Calculated properties

With DFT-LDA, we obtain for CuHg₂InTe₄ [Cm] a formation energy from the elements of -0.16 eV per atom.
With RPA@r²SCAN, we obtain for KHF [C2/m] (remark: doubtful: it includes the strain energy of another functional's geometry) a formation energy from the elements of -1.89 eV per atom.
With r²SCAN-L, we obtain for ordered Hf₀.₇₅Ti₀.₂₅C [Pmmm] (remark: doubtful: it includes the strain energy of another functional's geometry) a formation energy from the elements of -1.06 eV per atom.
Calculations on La2InAl [P4/mmm] with GGA-PBEsol yield a formation energy from the elements of -0.43 eV per atom.
Calculations on Ti₃VC₃N [R3m] with r²SCAN+SOC (remark: doubtful: it includes the strain energy of another functional's geometry) yield a formation energy from the elements of -1.18 eV per atom.
With LAK, we obtain for Cu2CaGeSe4 [I-42m] (remark: doubtful: it includes the strain energy of another functional's geometry) a formation energy from the elements of -0.73 eV per atom.
With GGA-PBEsol, we obtain for NaAlTe2 [I4/mcm] a formation energy from the elements of -0.65 eV per atom.
With GGA-PBEsol, we obtain for Sr2AuP [R-3m] a formation energy from the elements of -0.83 eV per atom.
With DFT-LDA, we obtain for Cs3Na3As2 [R-3m] a formation energy from the elements of -0.38 eV per atom.
Calculations on YGaH₆ [R-3m] with HSE (remark: doubtful: it includes the strain energy of another functional's geometry) yield a formation energy from the elements of -0.02 eV per atom.
Calculations on Zr3PbO8 [I-42m] with r²SCAN yield a formation energy from the elements of -3.01 eV per atom.
Calculations on Hf3Sc3Ru4Ga2 [I4/mmm] with r²SCAN+D3(BJ) yield a formation energy from the elements of -0.76 eV per atom.
With r²SCAN, we obtain for BaSrZn₃O₅ [Amm2] a formation energy from the elements of -1.94 eV per atom.
With rSCAN, we obtain for Cd₄LaY [F-43m] (remark: doubtful: it includes the strain energy of another functional's geometry) a formation energy from the elements of -0.36 eV per atom.
Calculations on Ca₂Sn₃O₈ [C2/m] with r²SCAN+D3(BJ)-ATM yield a formation energy from the elements of -2.38 eV per atom.
With HSE, we obtain for CaAlLaGa [F-43m] (remark: doubtful: it includes the strain energy of another functional's geometry) a formation energy from the elements of -0.41 eV per atom.
Calculations on AgPt₂Zn [I-4m2] with r²SCAN yield a formation energy from the elements of -0.20 eV per atom.
Calculations on ScGe₂NbO₆ [Amm2] with GGA-PBEsol yield a formation energy from the elements of -2.31 eV per atom.
With PET-OMAD-S (machine-learned potential), we obtain for Rb3SbSe4 [I-43m] a formation energy from the elements of -0.82 eV per atom.
Calculations on Co₃Ag₂Sn [C2/m] with PET-OMat-S (machine-learned potential) yield a formation energy from the elements of 0.27 eV per atom.
With vdW-DF2, we obtain for Li₃RhO₄ [Cmmm] (remark: not the ground state) a formation energy from the elements of -1.86 eV per atom.
Calculations on YIrAl2 [Cmcm] with optB86b-vdW (remark: doubtful: it includes the strain energy of another functional's geometry) yield a formation energy from the elements of -0.86 eV per atom.
Calculations on Lu₂Ru₃Pt [R-3m] with BEEF-vdW yield a formation energy from the elements of -0.53 eV per atom.
With vdW-DF3-opt1, we obtain for CaSnPb3S5 [Imm2] (remark: doubtful: it includes the strain energy of another functional's geometry) a formation energy from the elements of -0.98 eV per atom.
With BEEF-vdW, we obtain for K₃Na₂AgTe₃ [Amm2] a formation energy from the elements of -0.87 eV per atom.
Calculations on Hf₂InN [R3m] with GGA-PBEsol yield a formation energy from the elements of -1.12 eV per atom.
Calculations on LaYCu₂Se₄ [P-3m1] with r²SCAN+D3(BJ) yield a formation energy from the elements of -1.27 eV per atom.
Calculations on Li2SnSTe2 [P3m1] with PET-OMAD-S (machine-learned potential) yield a formation energy from the elements of -0.59 eV per atom.
With PET-OMAD-S (machine-learned potential), we obtain for Ba₂PtSi [R3m] a formation energy from the elements of -0.72 eV per atom.
With GGA-PBEsol, we obtain for ordered MgS₀.₈Te₀.₂ [R3m] a formation energy from the elements of -1.27 eV per atom.
With RPA@r²SCAN, we obtain for Ti₂AlAg [P4/mmm] a formation energy from the elements of -0.14 eV per atom.
With optB88-vdW, we obtain for MgHfRh₄Zn₂ [P4/mmm] (remark: doubtful: it includes the strain energy of another functional's geometry) a formation energy from the elements of -0.62 eV per atom.